Compound & Space group & System & Method & Remark & Result \\
\hline
interstitial O in amorphous Ga-Zn oxide (Ga:Zn = 1:1) & - & at a site where it rests at charge 0 as a peroxide ion, with O bonded to Ga at 1.94 Å, Zn at 2.05 Å, Zn at 2.06 Å, and O bonded to Zn at 1.95 Å, Zn at 2.33 Å, Zn at 2.41 Å & DFT-HSE06 & a learned potential made the glass; not checked against measurements, and a related check on crystals missed; a single hole may be bound too weakly; one site in one model & effective U parameter (correlation energy) -0.49 eV \\
tungsten & Im-3m & exchange of a solute Pt atom with a neighboring W vacancy, 2.74 Å jump with fractional vector 0.5, 0.5, 0.5 & DFT-r2SCAN & not checked against measurements & saddle-point energy relative to the initial state 1.02 eV \\
polar orthorhombic (Pca21) ZrO2 with Y on 12.5% of the cation sites and compensating vacancies on 3.12% of the O sites, with the dopants filling adjacent cation planes in turn, normal to the polar phase's b axis & - & stress-free, Zr28Y4O62 cell, uniform polarization reversal through the tetragonal structure & DFT-r2SCAN & not checked against measurements; the polar phase is strongly distorted; includes an atom's hop to another site & switching barrier E$_{b}$ 12.6 meV per formula unit; energy difference between the reversed and initial states at fixed dopant positions 0.0 meV per formula unit \\
dissociation of adsorbed Mo(NH$_{2}$)F$_{6}$ into adsorbed Mo(NH$_{2}$)F$_{5}$ and F on Mo/N-terminated β-Mo$_{2}$N(001) & - & - & RPBE//rev-vdW-DF2 & the program warned about an electronic state & transition-state energy relative to the adsorbed reactant 0.02 eV \\
InGaZnO$_{4}$ in the amorphous state & - & Ga atom (bonded to 4 O; to 5 O without the defect; 2.39 Å from the defect) at an O vacancy (charge +2; the missing O was bonded to 2 Ga and 1 Zn; nearest metals Ga at 2.3 Å, Zn at 2.4 Å, Ga at 2.4 Å, Ga at 3.1 Å and In at 3.5 Å) & DFT-r2SCAN & such values missed their lab check; a learned potential made the glass; the sign means little, as η is near 1 & NQCC C_Q for Ga-71 -7.9 MHz; electric-field-gradient (EFG) asymmetry η 0.91 \\
amorphous Ga-Zn mixed oxide with a molar Ga-to-Zn ratio of 1:5 & - & Ga atom (bonded to 4 O at 1.79 to 1.94 Å) (the higher in coupling of 2 such), defect-free, quenched sample 2 & r2SCAN with semicore states & such values missed their lab check; a learned potential made the glass; the sign means little, as η is near 1 & NQCC C_Q for Ga-71 -21.5 MHz \\
loss of H⁺ from [V(H$_{2}$O)$_{6}$]²⁺ to form [V(OH)(H$_{2}$O)$_{5}$]⁺ in aqueous solution & - & - & PBE0-D3(BJ)/SMD//B3LYP-D4 with no outer waters and a literature proton hydration energy & the same calculation in ωB97M-V/SMD missed its lab check; the method's mean absolute error on like measurements is 4.1 log units & dissociation constant (pKa, 25 °C) 12.8 \\
reaction C2H6* → 2 CH3* on Ni-terminated δ-Ni2Si(100) (axes b < a < c) & - & - & optB88-vdW//rev-vdW-DF2 & the same calculation in rev-vdW-DF2 missed its lab check & transition-state energy relative to the adsorbed reactant 1.95 eV; transition-state energy referenced to the vapour-phase reactant 1.55 eV \\
amorphous HfO$_{2}$ with 6.7×10¹⁴ OH/cm² & - & reaction C4H9S* + H* → BuSH at a full inhibitor layer of butanethiol (bound by BuSH + OH* → C4H9S* + H2O; 3.3 per nm²), 1.19 nm² cell & transition-state theory on rev-vdW-DF2//r2SCAN+rVV10 & r2SCAN+rVV10 missed its lab check on layers' densities and losses; one patch of a glass that a learned potential made & log10(net TOF / s⁻¹) at 150 °C, without competing reactions -6.5; log10(net TOF / s⁻¹) at 250 °C, without competing reactions -1.8; log10(net TOF / s⁻¹) at 350 °C, without competing reactions 1.4; log10(net TOF / s⁻¹) at 450 °C, without competing reactions 3.6 \\
amorphous SiO$_{2}$ with 4.1×10¹⁴ OH/cm² & - & reaction [C6H4N3]* + MoO2Cl2 → Cl* + [C6H4N3]MoO2Cl at a full inhibitor layer of benzotriazole (bound by benzotriazole + OH* → C6H4N3* + H2O; 2.1 per nm²), 1.45 nm² cell, gas at 10 Pa & transition-state theory on ωB97M-V//r2SCAN+rVV10 & not checked against measurements; an unconfirmed saddle; one patch of a glass that a learned potential made; the slab has a lower form; with estimated vibrations & log10 of the first-order rate constant for reaction of the adsorbed species, in s⁻¹, at 400 °C 3.5 \\
HBr on pristine hexagonal wurtzite ZnO(10-10) & - & coverage 0.75 per nm², intact & r2SCAN+rVV10 & at best metastable, as a reacted form is lower in r2SCAN+rVV10 & shortest bond from adsorbate Br to surface Zn 2.64 angstrom; maximum change in Br–H bond length upon adsorption 0.014 angstrom \\
O vacancy holding two H in amorphous In$_{2}$O$_{3}$ & - & - & HSE06 (relaxed in HSE06) & a learned potential made the glass; not checked against measurements & spread (1σ) over sites in the reaction energy per H of H$_{2}$ gas filling the vacancy, with charge +2 empty and 0 filled and the Fermi energy at the CBM 0.24 eV \\
N on O's site in amorphous Ga-Zn oxide (Ga:Zn = 5:1) & - & at an O site originally bonded to Ga at 1.79 Å, Ga at 1.88 Å, Ga at 1.91 Å & DFT-HSE06 & a learned potential made the glass; not checked against measurements, and a related check on crystals missed; a single hole may be bound too weakly; one site in one model & effective U parameter (correlation energy) 0.06 eV \\
Si$_{27}$C$_{18}$O$_{45}$H$_{54}$ model of organosilicate glass (SiCOH) with a methyl-to-silicon ratio of 2:3 & - & one NH3 molecule, at one cell's lowest site, centred 2.44 Å from the nearest atom of the undisturbed glass, closest contact H to H 2.39 Å & r2SCAN on r2SCAN+rVV10 geometries & not checked against measurements; the glass is a bond-switching model & insertion energy (from the gas phase, negative when bound) -0.20 eV \\
electron-attachment-induced NC$_{4}$H$_{8}$ loss from gas-phase GeCl$_{3}$(NC$_{4}$H$_{8}$) giving GeCl$_{3}$⁻ & - & ligand: pyrrolidino & r2SCAN-D4//ωB97X-D3(BJ) & not checked against measurements & minimum energy thermochemically required for the reaction at 0 K -1.00 eV \\
Ta at the Mo/TaN coincidence phase boundary, (110) plane of Mo against the N-terminated (0001) plane of WC-type TaN & - & one solute atom per 1.05 nm², matched at 15:14 surface cells, rotated by 0.4°, TaN strained by 1.4% and -0.7% & RPBE & the same calculation in r2SCAN missed its lab check; an idealized interface, with no sites tried inside the TaN; the fracture surfaces are metastable & Rice-Wang change in cleavage work per impurity atom (negative when embrittling), impurity left on the TaN side of the cleaved interface -1.04 eV \\
amorphous 4:2:3 indium-gallium-zinc oxide & - & O atom (bonded to 2 Ga and 1 Zn; 2.85 Å from the defect) at an O vacancy holding one H (charge -1; as H on metal; the missing O was bonded to 2 In and 1 Ga; nearest metals In at 1.9 Å, In at 2.1 Å, Ga at 2.9 Å, In at 3.1 Å and Ga at 3.2 Å) & HSE06 on r2SCAN geometries & such values missed their lab check; a learned potential made the glass; it may ionize in a larger cell; metals trap two of the electrons, and in HSE06 such forms are almost never as stable as charge +1; includes a lasting rearrangement of the glass & electric quadrupole coupling constant C_Q of the O-17 nucleus 5.55 MHz \\
AlH(CH$_{3}$)$_{2}$* + RhCl(CO)$_{2}$* → AlH(CH$_{3}$)$_{2}$Cl* + Rh(CO)$_{2}$* step on the (110) surface of RhAl with mixed Al/Rh termination & - & - & RPBE//rev-vdW-DF2 & a bond is so stretched that an adsorbate may be little more than its pieces; the barrier may be far too high, as the path may not begin at the reactant's lowest pose & E$_{a}$ relative to separately adsorbed reactants 0.37 eV \\
reaction Ti(N(CH3)2)4* → Ti(N(CH3)2)3* + N(CH3)2* on Si-terminated C54-TiSi2(111) precovered with 17.6 Ti per nm² & - & 1.82 nm² cell & r2SCAN+rVV10//rev-vdW-DF2 & the same calculation in rev-vdW-DF2 missed its lab check on clean surfaces' barriers; the barrier may be too high, as the path starts above the reactants' lowest state; the program warned about an electronic state; the clean surface was searched harder than the layer; it binds differently on the clean surface & transition-state energy relative to that on the clean surface, both referenced to the gas phase -1.61 eV \\
bare Si(100), with buckled dimers (p(2×2)) & - & one impact of a neutral 50 eV Ar atom, incident along the normal, aimed at a point 0.1 Å from the middle of the widest gap between the top atoms, on a line that passes 2.00 Å from Si 1.4 Å below the top and 0.10 Å from Si 2.7 Å below the top, slab at 0 K & r2SCAN molecular dynamics & the slab is thin for this impact; one trajectory, not a mean & maximum Ar penetration depth (measured from the highest target atom, negative above it) 3.80 angstrom \\
amorphous 1:1:2 indium-gallium-zinc oxide & - & O vacancy (charge +1; the missing O was bonded to 1 In, 1 Ga and 2 Zn; nearest metals Zn at 1.8 Å, In at 2.0 Å, Zn at 2.3 Å, Ga at 2.5 Å and Zn at 3.2 Å) & DFT-r2SCAN & not checked against measurements; a learned potential made the glass; it may ionize in a larger cell; this form is never the stable one in HSE06 & rms width of the whole ESR spectrum from In, Ga and H hyperfine coupling 237.3 mT; second-moment width √M$_{2}$ of the full In, Ga and H ESR hyperfine envelope omitting the nucleus with the largest share of M$_{2}$ 22.0 mT; spin delocalization (participation ratio, fraction of the ~160-atom cell) 0.079 \\
wurtzite aluminum nitride & P6$_{3}$mc & Cl$_{\mathrm{i}}$ defect, charge +1 & DFT-HSE06 & - & on-site IFC of Cl (softest axis) 4.5 eV/Å²; Cl self-force constant in the principal direction of intermediate stiffness 20.2 eV/Å²; on-site force constant of Cl along the stiffest direction 41.4 eV/Å² \\
alpha-Al2O3 & R-3c & F on O's site, with the pure elements as reservoirs & DFT-HSE06 & not checked against measurements & midgap formation energy 0.61 eV; stable charge state q at midgap E$_{F}$ 1 e; charge-state +1 formation energy (E$_{F}$ at the VB maximum) -3.45 eV \\
V & Im-3m & - & LAK & not checked against measurements & ρ₀ × λ, isotropic constant electron mean free path 3.65 ×10⁻¹⁶ Ω m² \\
amorphous In-Ga mixed oxide with a molar In-to-Ga ratio of 1:1 & - & In atom (bonded to 6 O; 2.75 Å from the defect) at an O vacancy holding one H (charge +1; as H on metal; the missing O was bonded to 3 In and 1 Ga; nearest metals Ga at 1.9 Å, In at 2.2 Å, In at 2.5 Å, In at 2.8 Å and In at 3.2 Å) & HSE06 on r2SCAN geometries & such values missed their lab check, which had only other elements; a learned potential made the glass & C_Q(¹¹⁵In) -197 MHz \\
loss of O⁻ from WO$_{2}$F$_{2}$ on gas-phase electron attachment to leave neutral WOF$_{2}$ & - & - & PBE0-D3(BJ)//ωB97X-D3(BJ) & not checked against measurements & minimum energy thermochemically required for the reaction at 0 K 5.68 eV \\
gaseous SiF2(NH3) & - & name: amminedifluorosilicon & ωB97M-V//ωB97X-D3(BJ) & - & ΔE$_{relax}$ (cation, neutral geometry → cation geometry) -0.77 eV \\
alpha′-Ag3In & Pm-3m & - & DFT-r2SCAN & not checked against measurements & electron-phonon coupling parameter 0.361; transport e-ph coupling strength λ$_{tr}$ 0.366; logarithmic mean phonon energy, ω$_{log}$ 8.44 meV \\
Cu(P(CH3)3)Cp adsorbed on Al-terminated θ-CuAl2(001) & - & - & rev-vdW-DF2 & - & shortest Cu–Al bond length between adsorbate and surface 2.46 angstrom; shortest C–Al bond length between adsorbate and surface 2.22 angstrom; d(Cu–P) in the adsorbate 2.30 angstrom; longest C-P bond length in the adsorbate 1.84 angstrom; longest carbon-carbon bond length in the adsorbate 1.46 angstrom; d(Cu–C) in the adsorbate 2.34 angstrom \\
molybdenum & Im-3m & interstitial boron (B$_{\mathrm{i}}$) diffusion, under 1 bar each of B2H6 and H2, as if the solution stayed dilute and no compound formed & r2SCAN+rVV10 + harmonic transition-state theory on rescaled r2SCAN geometries and vibrations & the same calculation in r2SCAN missed its lab check on diffusivities; beyond the dilute limit, so only a formal value & common logarithm of the permeability coefficient in atoms per metre per second at 800 °C 14.3 \\
cubic (zinc blende) Al$_{0.75}$Sc$_{0.25}$N with 12.5 cation% substitutional Zn and compensating N vacancies (4.17% of N sites) & - & stress-free, one quasi-random Al30Sc12Zn6N46 cell & r2SCAN+rVV10 & - & average Bader charge per Al atom 2.48 e; average Bader charge per Sc atom 1.86 e; average Bader charge per Zn atom 0.96 e; average Bader charge per N atom -2.23 e \\
ZrPtAl & P-62m & r2SCAN structure & LAK + Boltzmann transport with a constant relaxation time & the same calculation in r2SCAN missed its lab check on Hall coefficients for a constant mean free path; so anisotropic that a polycrystal's value can lie far from the mean & low-field Hall coefficient R$_{0}$ for H ∥ a at T = 295 K 5.86 ×10⁻¹⁰ m³/C; ordinary weak-field Hall coefficient at 295 K with the field along the c axis (negative for electron-like carriers) 14.9 ×10⁻¹⁰ m³/C; ordinary Hall effect (OHE) coefficient averaged over orientations at 295 K (weak field, negative for electrons) 8.87 ×10⁻¹⁰ m³/C \\